Task: estimate the GGA-PBEsol result for the (1 0 0) facet of TlSbF₆ (C2/m) (11.4 Å slab).
Answer: electron affinity (EA) 4.40 eV

Task: estimate the SCAN+rVV10 result for a sheet of SiTe (Cmc21) (3 layers).
Answer: computed Eg (direct) 0.716 eV

Task: estimate the r²SCAN+SOC result for V₂MoRu (P4/mmm).
Answer: D(E) averaged from about 0.4 eV below to about 0.4 eV above EF 0.612 states/eV per atom

Q: What does TM give for an In(Pd) center in Co₃Pd₂ (P6₃/mmc) (In doping level: 6.25%)?
A: The D(E) averaged from about 0.4 eV below to about 0.4 eV above EF is 0.878 states/eV per atom, the spin polarization P close to the Fermi level is -63.79 %, the net spin magnetic moment per cell is 48.38 μB and the highest spin moment of any atom is 1.997 μB.

Q: What does r²SCAN+D4 give for a neutral P vacancy (site 3 of 8) in In2GaAlP4 (Pm) (32-atom cell)?
A: The computed largest energy gap near the Fermi level is 0.456 eV and the computed ε(lowest unoccupied) − ε(highest occupied) is 0.000 eV.
When undoped Al0.25Ga0.25In0.5P (alloy, F-43m) is measured, the band gap is 2.25 eV (disordered alloy, at direct-indirect crossover composition).

Q: What does r²SCAN+rVV10 give for an atomically thin sheet of SnPS₃ (R-3) (2-layer)?
A: The ⟨dNN⟩ is 2.201 Å, the separation of the outermost nuclei along the surface normal is 9.770 Å and the avg. interlayer spacing is 6.439 Å.

Q: What does GGA-PBEsol give for N substituting for O in cubic CdO2 (Pa-3) (1 in 16)?
A: The substitution energy E_sub is 2.39 eV.

Q: What does HSE give for a Cu(Ag)× center (site 4 of 4) in Ag₈Cu (P-3m1) (supercell size: 36 atoms, chemical potential limit: Ag-rich) (remark: doubtful: it includes the strain energy of another functional's geometry)?
A: The defect formation energy is -0.09 eV.